DFT results

crystal & space group & case & theory & remark & result \\
\hline
a-HfO$_{2}$/a-SiO$_{2}$ stack & - & O atom (bonded to 3 Hf at 2.04 to 2.11 Å; 3.1 Å from the defect's centre; 2.1 Å into the amorphous HfO2 from the interface) at interstitial H (charge -1; 5.2 Å into the amorphous HfO2 from the interface) in a stack & HSE06 ΔSCF & atoms' shifts narrowly missed their lab check; one small model of the interface; includes a wider rearrangement of the stack & O 1s core-level shift relative to the same atom in the defect-free structure -0.48 eV \\
wurtzite OZn & - & (Na$_{Zn}$ + S$_{O}$) complex, charge +1, atom: O with 1 S at 1.73 Å, 2 Zn at 2.06 to 2.08 Å and 1 Na at 2.19 Å, 1.6 Å from the defect & PBEsol ΔSCF on r²SCAN geometries & such values missed their lab check & O 1s core-level binding energy shift from the defect-free crystal 1.34 eV \\
amorphous multicomponent oxide with In, Ga and Zn cations in a mole ratio of 10:1:1 & - & O atom (of a hydroxyl; neighbours In at 2.01 Å (which has 5 O), In at 2.16 Å (6 O), In at 2.49 Å (5 O); H at 1.043 Å; 1.04 Å from the defect) at interstitial H (charge +1; as a hydroxyl; nearest metals In at 2.5 Å, In at 2.6 Å, In at 2.6 Å, In at 2.7 Å and In at 3.2 Å) & LAK ΔSCF on r²SCAN geometries & a learned potential made the glass; without the cell's charged background, about 0.2 eV higher per unit of positive charge & O 1s chemical shift in binding energy, referenced to the average of all O sites in the defect-free film 1.38 eV \\
amorphous HfO2 on amorphous In3GaZn2O8 & - & O atom (bonded to 2 Hf at 2.00 to 2.06 Å and 1 Zn at 2.01 Å; 1.0 Å from the defect's centre; 0.9 Å into the amorphous HfO2 from the interface) at an O vacancy (charge +2; 0.1 Å into the amorphous HfO2 from the interface) in a stack & HSE06 ΔSCF & atoms' shifts narrowly missed their lab check; one small model of the interface; includes a wider rearrangement of the stack; atoms move off their sites & ΔBE(O 1s) vs. the interior mean of defect-free amorphous HfO$_{2}$ 0.93 eV \\
amorphous multicomponent oxide with In, Ga and Zn cations in a mole ratio of 1:3:6 & - & O atom (neighbours Zn at 1.93 Å (which has 4 O), Zn at 1.97 Å (4 O), Zn at 1.98 Å (3 O), Zn at 2.01 Å (3 O); 1.94 Å from the defect) at an O vacancy with one H 4.2 Å away (charge -1; as H on metal; the missing O was bonded to 1 Ga and 3 Zn; the metals nearest to the vacant site are Zn at 1.4 Å, Zn at 1.4 Å, Zn at 1.6 Å, Zn at 3.4 Å and Zn at 3.4 Å) & LAK ΔSCF on r²SCAN geometries & not checked against measurements; a learned potential made the glass; metals trap two of the electrons, and in HSE06 such forms are almost never as stable as charge +1; without the cell's charged background, about 0.2 eV higher per unit of positive charge & O 1s chemical shift in binding energy, referenced to the average of all O sites in the defect-free film -1.14 eV \\
non-crystalline In-Zn oxide of metal composition In:Zn = 2:1 & - & O atom (of a hydroxyl; neighbours In at 2.13 Å (which has 5 O), Zn at 2.25 Å (4 O), In at 2.28 Å (6 O); H at 1.018 Å; 1.02 Å from the defect) at interstitial H (charge +1; as a hydroxyl; nearest metals In at 2.5 Å, In at 2.6 Å, Zn at 2.7 Å, In at 2.8 Å and Zn at 2.9 Å) & r²SCAN ΔSCF & a learned potential made the glass; without the cell's charged background, about 0.2 eV higher per unit of positive charge & O 1s chemical shift in binding energy, referenced to the average of all O sites in the defect-free film 1.41 eV \\
alpha-Al$_{2}$O$_{3}$ & - & (Ge$_{Al}$ + Ge$_{Al}$) complex, charge 0, atom: O with 2 Al at 1.83 to 1.87 Å and 1 Ge at 1.91 Å, 1.9 Å from the defect & HSE06 ΔSCF on r²SCAN geometries & such values missed their lab check & O 1s core-level binding energy shift from the defect-free crystal -0.32 eV \\
non-crystalline Ga-Zn oxide of metal composition Ga:Zn = 5:1 & - & O atom (neighbours Ga at 1.82 Å (which has 4 O), Ga at 1.89 Å (5 O), Zn at 2.02 Å (4 O); 2.53 Å from the defect) at an O vacancy holding one H (charge +1; as H on metal; the missing O was bonded to 2 Ga and 1 Zn; nearest metals Ga at 1.8 Å, Ga at 2.2 Å, Zn at 2.4 Å, Ga at 2.9 Å and Ga at 3.1 Å) & HSE06 ΔSCF on r²SCAN geometries & not checked against measurements; a learned potential made the glass; without the cell's charged background, about 0.2 eV higher per unit of positive charge & O 1s chemical shift in binding energy, referenced to the average of all O sites in the defect-free film -0.12 eV \\
α-cristobalite SiO$_{2}$(101) slab with single (Q3) silanols at a coverage of 4.9 nm⁻² & - & O atom (in C6H18N3O3Zr; bonded to H and O; donating an H bond to O) of the adsorbed product of the step O-Zr(NMe2)3* + O3 → O-Zr(NMe2)2(NMeCH2-OOOH)* (earlier: Zr(NMe2)4 binds at O-H and loses NMe2 as HNMe2), coverage 0.61 per nm² & r²SCAN ΔSCF on r²SCAN+rVV10 geometries & not checked against measurements; the product may have lower forms; less sure, as electrons probably drifted into a level that the hole pulls down & O 1s binding energy minus that of O bonded to O in gaseous O$_{3}$ -2.50 eV; O 1s final-state shift with respect to O bound to O in gas-phase O$_{3}$ -1.48 eV \\
TiN(001)–amorphous SiO$_{2}$–TiN(001) junction with O added at an areal density of 1.7 nm⁻² & - & O atom (bonded to 2 Si at 1.57 to 1.59 Å with an angle of 154°; 2.5 Å from the defect's centre; 3.4 Å into the amorphous SiO2 from the electrode's outer plane) at interstitial O (1.8 Å into the amorphous SiO2 from the electrode's outer plane) in a stack & LAK ΔSCF on r²SCAN geometries & atoms' shifts narrowly missed their lab check; one small model of the interface; the shift's zero is unsure by a few tenths of an eV & O 1s core-level shift relative to the mean binding energy 3 to 5.5 Å from the metal in defect-free amorphous SiO$_{2}$ -0.36 eV \\
non-crystalline In-Zn oxide of metal composition In:Zn = 5:1 & - & hydroxyl's O at interstitial H (charge +1) & LAK ΔSCF on r²SCAN geometries & a learned potential made the glass; without the cell's charged background, about 0.2 eV higher per unit of positive charge; some sites include a lasting rearrangement of the glass & average O 1s chemical shift from the mean oxygen binding energy in the defect-free film (28 sites) 1.69 eV; O 1s chemical shift with respect to the average O 1s binding energy in the defect-free film, lowest of 28 sites 1.12 eV; highest of 28 site-resolved oxygen 1s binding-energy shifts, with the oxygen mean in the defect-free film taken as zero 2.39 eV; ΔBE(O 1s) vs. the defect-free film's O mean, avg. of the 6 sites bonded to 2 In + 1 Zn 1.81 eV; O 1s BE shift vs. the defect-free film's O mean (average of the 17 sites with 3 In as bonded neighbors) 1.68 eV \\
amorphous In-Ga-Zn oxide (In:Ga:Zn = 4:1:1) & - & O atom (neighbours Ga at 1.92 Å (which has 5 O), Ga at 1.95 Å (3 O), In at 2.19 Å (6 O), In at 2.28 Å (6 O); 3.08 Å from the defect) at an O vacancy with one H 3.2 Å away (charge -1; as H on metal; the missing O was bonded to 2 In, 1 Ga and 1 Zn; the metals nearest to the vacant site are Ga at 1.5 Å, In at 1.9 Å, In at 2.1 Å, Ga at 3.7 Å and In at 3.8 Å) & HSE06 ΔSCF on r²SCAN geometries & not checked against measurements; a learned potential made the glass; it may ionize in a larger cell; metals trap two of the electrons, and in HSE06 such forms are almost never as stable as charge +1; includes a lasting rearrangement of the glass; without the cell's charged background, about 0.2 eV higher per unit of positive charge & O 1s chemical shift in binding energy, referenced to the average of all O sites in the defect-free film 0.70 eV \\
model structure 3 for the SiO$_{2}$-on-Si(001) system & - & O atom (bonded to 2 Si at 1.61 to 1.62 Å with an angle of 155°; 4.2 Å from the defect's centre; 0.3 Å into the amorphous SiO2 from the interface) at a Si vacancy with added 4 H (charge 0; 3.4 Å into the Si from the interface) in a stack & HSE06 ΔSCF & atoms' shifts narrowly missed their lab check; one small model of the interface & ΔBE(O 1s) vs. the interior mean of defect-free amorphous SiO$_{2}$ -0.97 eV \\
aminated monoclinic HfO2(001), with 3.8 bridging NH2 and 3.8 bridging OH per nm² & - & O atom (in C7H5CoO2; bonded to C, and to 2 Hf of the surface) of reacted CoCp(CO)2 (turned into C7H7CoNO2 (with NH2 from the slab, on Hf)), coverage 0.95 per nm² & PBEsol ΔSCF on r²SCAN+rVV10 geometries & not checked against measurements; the surface is metastable, as it has a lower form; other products may be lower; less sure, as electrons probably drifted into a level that the hole pulls down & core-level O 1s binding-energy shift (relative to O bonded to C in gaseous CoCp(CO)2) -2.68 eV \\
non-crystalline Ga-Zn oxide of metal composition Ga:Zn = 1:2 & - & random atom, defect-free & LAK ΔSCF on r²SCAN geometries & not checked against measurements; a learned potential made the glass & highest of 56 site-resolved oxygen 1s binding-energy shifts, with the oxygen mean in the defect-free film taken as zero 1.08 eV; 1σ spread of the O 1s core-level binding-energy shift over 56 sites 0.42 eV; ΔBE(O 1s) vs. the defect-free film's O mean, avg. of the 12 sites bonded to 2 Ga + 1 Zn 0.10 eV; ΔBE(O 1s) vs. the defect-free film's O mean, avg. of the 5 sites bonded to 2 Ga + 2 Zn 0.29 eV; ΔBE(O 1s) vs. the defect-free film's O mean, avg. of the 11 sites bonded to 1 Ga + 2 Zn -0.33 eV; ΔBE(O 1s) vs. the defect-free film's O mean, avg. of the 18 sites bonded to 1 Ga + 3 Zn 0.14 eV \\
wurtzite BeO & #186 & (Li$_{Be}$ + V$_{O}$) complex, charge +1, atom: O with 3 Be at 1.58 to 1.60 Å and 1 Li at 1.77 Å, 1.8 Å from the defect & HSE06 ΔSCF on r²SCAN geometries & such values missed their lab check & O 1s core-level binding energy shift from the defect-free crystal -0.37 eV \\
Ti$_{3}$AlC(001)/a-HfO$_{2}$/Ti$_{3}$AlC(001) MIM structure & - & added O atom (bonded to 6 Ti at 2.06 to 2.15 Å; 2.0 Å into the electrode from the electrode's outer plane) at O on C's site (2.0 Å into the electrode from the electrode's outer plane) in a stack & LAK ΔSCF on r²SCAN geometries & atoms' shifts narrowly missed their lab check; one small model of the interface; the stack's own moments are left out; the shift's zero is unsure by a few tenths of an eV; includes this model's interface dipole & O 1s core-level shift relative to the mean binding energy 3 to 5.5 Å from the metal in defect-free amorphous HfO$_{2}$ 0.72 eV \\
A-type La$_{2}$O$_{3}$ & - & (Hf$_{La}$ + V$_{La}$) complex, charge 0, on the O site with 4 La at 2.37 to 2.45 Å, atom: O with 3 La at 2.28 to 2.32 Å, 2.5 Å from the defect & r²SCAN ΔSCF & such values missed their lab check & oxygen 1s core-electron binding energy minus its value at the same site in the defect-free lattice -0.43 eV; O 1s core-level binding energy shift relative to the average over O sites in the perfect crystal -0.30 eV; O 1s BE shift due to initial-state effects, relative to the same lattice site in the pristine bulk -0.39 eV; final-state term of the O 1s CLS (referenced to the equivalent site in the defect-free bulk) -0.04 eV \\
amorphous In-Ga oxide (In:Ga = 2:1) & - & O atom (neighbours In at 2.09 Å (which has 4 O), In at 2.11 Å (6 O), In at 2.29 Å (5 O), In at 2.49 Å (7 O); 2.86 Å from the defect) at an O vacancy holding two H (charge 0; as two H on metals; the missing O was bonded to 2 In and 2 Ga; nearest metals In at 1.9 Å, Ga at 2.1 Å, In at 2.1 Å, Ga at 2.9 Å and Ga at 3.4 Å) & HSE06 ΔSCF on r²SCAN geometries & not checked against measurements; a learned potential made the glass; includes a lasting rearrangement of the glass & O 1s chemical shift in binding energy, referenced to the average of all O sites in the defect-free film -0.86 eV \\
amorphous multicomponent oxide with In, Ga and Zn cations in a mole ratio of 3:2:1 & - & O atom (neighbours Zn at 1.93 Å (which has 4 O), Zn at 1.96 Å (5 O), Zn at 1.97 Å (4 O), In at 2.08 Å (5 O)), defect-free, quenched sample 3 & HSE06 ΔSCF on r²SCAN geometries & not checked against measurements; a learned potential made the glass & O 1s chemical shift in binding energy, referenced to the average of all O sites in the defect-free film 0.27 eV \\
amorphous In-Zn oxide (In:Zn = 1:1) & - & O atom (neighbours Zn at 1.90 Å (which has 4 O), Zn at 1.92 Å (3 O), In at 2.22 Å (5 O), Zn at 2.27 Å (5 O); 3.02 Å from the defect) at interstitial H (charge -1; as H on metal; nearest metals Zn at 1.6 Å, Zn at 1.6 Å, In at 2.9 Å, In at 2.9 Å and In at 3.2 Å) & LAK ΔSCF on r²SCAN geometries & not checked against measurements; a learned potential made the glass; usually not the lowest form at this charge; includes a lasting rearrangement of the glass; without the cell's charged background, about 0.2 eV higher per unit of positive charge & O 1s chemical shift in binding energy, referenced to the average of all O sites in the defect-free film -0.13 eV \\
amorphous multicomponent oxide with In, Ga and Zn cations in a mole ratio of 3:1:1 & - & O atom (neighbours Zn at 2.00 Å (which has 4 O), In at 2.10 Å (6 O), In at 2.17 Å (3 O); 2.48 Å from the defect) at an O vacancy with one H 2.7 Å away (charge -1; as H on metal; the missing O was bonded to 4 In; the metals nearest to the vacant site are In at 1.9 Å, In at 2.3 Å, In at 2.6 Å, In at 2.7 Å and In at 2.8 Å) & HSE06 ΔSCF on r²SCAN geometries & not checked against measurements; a learned potential made the glass; it may ionize in a larger cell; metals trap two of the electrons, and in HSE06 such forms are almost never as stable as charge +1; without the cell's charged background, about 0.2 eV higher per unit of positive charge & O 1s chemical shift in binding energy, referenced to the average of all O sites in the defect-free film -1.02 eV \\
HfO$_{2}$/SiO$_{2}$/Si$_{0.5}$Ge$_{0.5}$(001) (channel strained to Si) & - & O atom (bonded to 2 Si at 1.64 to 1.65 Å with an angle of 167°; 2.6 Å into the amorphous SiO2 from the Si0.5Ge0.5/SiO2 interface at the channel's lower face) in a stack & HSE06 ΔSCF & atoms' shifts narrowly missed their lab check; one small model of the interface; the alloy is an ordered stand-in & O 1s core-level shift (CLS) from the average BE inside the amorphous SiO$_{2}$ covering the channel's upper face 0.15 eV \\
a-HfO$_{2}$/a-InGa$_{3}$Zn$_{2}$O$_{8}$ stack & - & O atom (bonded to 1 H at 0.97 Å and 2 Hf at 2.15 to 2.18 Å; bonded to the added H; 0.1 Å into the amorphous InGa3Zn2O8 from the interface) at an O vacancy with added 2 H (charge +4; 1.0 Å into the amorphous HfO2 from the interface) in a stack & PBEsol ΔSCF on HSE06 geometries & atoms' shifts narrowly missed their lab check; one small model of the interface; includes a wider rearrangement of the stack; the passivant doesn't stay bonded at the defect & O 1s core-level shift relative to the same atom in the defect-free structure 2.32 eV; initial-state component of the O 1s CLS vs. the same atom in the defect-free cell 1.54 eV; final-state contribution to the O 1s core-level shift relative to the same atom without the defect 0.78 eV \\